| Formula | Space group | Method | Volume [Å3/atom] |
|---|---|---|---|
| MgHgSe2 | Cm | DFT-HSE06 | 27.8 |
| Lu2Zr2O7 | C2/m | r2SCAN+D3(BJ)-ATM | 15.6 |
| KLi2Sb | Pmmn | DFT-r2SCAN | 27.5 |
| CsClF | I4/mmm | DFT-r2SCAN | 28.7 |